DFT results

1. rammelsbergite (nickel diarsenide) (space group Pnnm, No. 58), (100) surface, d_slab = 7.0 Å: DFT-PBE (remark: doubtful) electronic DOS in a window of about ±0.2 eV centered on the Fermi energy 0.543 states/eV per atom
2. Sc₂Lu₅LaO₁₂ (space group Cm, No. 8): DFT (r2SCAN) volume 13.4 Å3/atom
3. TiSn3S7Se, sheet: DFT (LDA) computed energy gap between occupied and unoccupied states 0.402 eV
4. trititanium pentoxide (space group Cmcm, No. 63): hybrid DFT (HSE06) magnetic moment per atom 0.25 Bohr magnetons per atom
5. WC-type tungsten mononitride: WC electronic DOS in a window of about ±0.2 eV centered on the Fermi energy 0.517 states/eV per atom, average v_F 7.010 10⁵ m/s
6. Al₂SrSi₂ (11-20) (space group P-3m1, No. 164), d_slab = 8.4 Å: PBE+D3 electron affinity χ 3.21 eV
7. PtS (space group P42/mmc), (101) surface, 18.1 Å film: DFT-PBEsol electron affinity χ 4.96 eV
8. Zn₃SSe₂ (11-20) (space group P3m1, No. 156), d_slab = 6.0 Å: HSE06@PBE computed direct gap E_g,dir 3.057 eV
9. Ag4Zn2Si2S5O3 (space group P1): DFT (r2SCAN) average distance between each S atom and its closest neighbour 2.142 Å
10. Pb2SSe (space group R-3m), (11-20) surface, 4.2 Å film: DFT-PBEsol electron affinity χ 3.21 eV
11. CoMn₂O₃ (001) (space group Immm, No. 71), d_slab = 17.8 Å: DFT-PBE electronic DOS in a window of about ±0.2 eV centered on the Fermi energy 0.620 states/eV per atom, near-E_F spin polarization -7.57 %, largest local magnetic moment (spin contribution) 4.487 μ_B
12. FeTeS (100) (space group Pmn2₁, No. 31), d_slab = 5.4 Å: DFT-PBEsol (remark: doubtful) surface energy 1.14 J/m²